Simulation summary

At the transition-state theory on r2SCAN+rVV10 level, bis(ethylcyclopentadienyl)ruthenium adsorbed on a full inhibitor layer of ethanethiol (bound by EtSH → C2H5S* + ½ H2; 5.0 per nm²) on clean (100)-oriented TiN surface (slab cell with a surface area of 1.78 nm²) (remark: not checked against measurements; with estimated vibrations) shows a log10 of the rate constant for non-dissociative desorption in s⁻¹ at 150 °C of 11.9. At the transition-state theory on HSE06-D3(BJ)//r2SCAN+rVV10 level, Mo(CO)6 adsorbed on (101) surface of α-cristobalite SiO2 at a coverage of 4.9 OCH3 nm⁻² (slab cell with a surface area of 1.63 nm²) (remark: not checked against measurements; a lower, reacted state exists) shows a log10 of the rate constant for non-dissociative desorption in s⁻¹ at 150 °C of 11.9 and a log10 of the rate constant for non-dissociative desorption in s⁻¹ at 250 °C of 12.9. At the transition-state theory on rev-vdW-DF2//r2SCAN+rVV10 level, H2 adsorbed on amorphous HfO2 with 6.7 OH per square nanometre, following O-H* + MoOF4 → O-MoOF3* + HF (slab cell with a surface area of 1.19 nm²) (remark: not checked against measurements; one patch of a glass that a learned potential made; the precursor's own reaction is doubtful) shows a log10 of the rate constant for non-dissociative desorption in s⁻¹ at 450 °C of 13.1.